Within DFT-r2SCAN, orthorhombic copper tin oxide CuSn3O4 (space group Pmm2, #25) is found to have a calculated VBM–CBM gap of 0.00 eV.

Within PBE0@PBE, alpha-quartz SiO2 (space group P3121) (+2% uniaxial strain along [0001], other dimensions held) is found to have a calculated VBM–CBM gap of 8.38 eV. Experimentally, unstrained SiO2 (quartz, P3121) has a band gap of 9.0 eV (approximate).

Within DFT (LDA), WTiSeTe3 (space group P3m1) (remark: doubtful: it includes the strain energy of another functional's geometry) is found to have a formation enthalpy of -0.42 eV/atom.

double perovskite MoCaBa2O6 (-1.5% equibiaxial strain in (001)) was studied in SCAN (remark: doubtful), where its m_h* (harmonic average over directions) equals 1.808 m_e.

Within DFT-PBEsol, orthorhombic magnesium chromium molybdenum oxide Mg2CrMoO8 (space group Amm2, #38) (-0.75% uniaxial deformation along [100]) is found to have a distance from O to its farthest first-shell neighbor of 1.793 Å and an average transverse strain of 0.133 %.

rhombohedral bismuth aluminum oxide BiAlO3 (space group R-3c, #167) was studied in HSE06@PBE, where its calculated smallest direct gap equals 3.699 eV.

Within DFT-HSE06, a 2D sheet of cadmium nickel chloride CdNi2Cl6 is found to have a net magnetization of 0.44 μB per atom.

orthorhombic Fe-Pt-Ni compound FePtNi2 (space group Pmm2, #25) (+1.5% uniaxial deformation along [100]) was studied in DFT-PBE, where its average DOS within approximately ±0.4 eV of the Fermi level equals 0.898 states/eV per atom, its near-E_F spin polarization equals -53.74 % and its maximum spin magnetic moment on a single atom equals 3.021 μB.

Mg2SSe (space group P4/mmm) (-0.75% uniaxial strain along [110]) was studied in MACE-MPA-0 (machine-learned potential), where its min. optical phonon freq. at Γ (imag. as negative) equals 87.92 cm^-1.

tetragonal strontium hafnium ruthenium oxide Sr3HfRuO7 (space group I4mm, #107) (+0.8% equibiaxial strain in (001)) was studied in DFT-PBE, where its lattice constant a equals 4.084 Å, its lattice parameter c equals 20.70 Å, its calculated density equals 6.295 g/cm3, its avg. NN distance r_NN equals 2.163 Å, its shortest bond length from Sr to its first coordination sphere equals 2.418 Å and its distance from Sr to its farthest first-shell neighbor equals 2.939 Å.

Mn2RuCoGe2 (space group P-6m2) was studied in AM05, where its volume per atom equals 12.5 A^3/atom.

Within PBE+D3(BJ), rhombohedral Bi2Sb2Se3Te3 (space group R3m, #160) (remark: doubtful: the gap is so narrow that the bands may be inverted) is found to have an effective mass of electrons of 0.12 m_e.

CdSnO3 (space group Pnma) was studied in DFT-PBEsol, where its volume per atom equals 12.2 A^3/atom.

monoclinic cobalt silver antimonide CoAgSb4 (space group P2_1/c, #14) was studied in vdW-DF-cx, where its average DOS within approximately ±0.4 eV of the Fermi level equals 0.543 states/eV per atom.

orthorhombic Na2Ge2Se5 (space group Cmcm, #63) (uniaxially strained by -2.4% along [010], zero transverse strain) was studied in DFT-r2SCAN, where its calculated VBM–CBM gap equals 1.81 eV.

Within DFT (LDA), cubic gold bromide AuBr (space group Fm-3m, #225) is found to have an average DOS within approximately ±0.2 eV of the Fermi level of 0.456 states/eV per atom and an average Fermi velocity of 4.710 10⁵ m/s.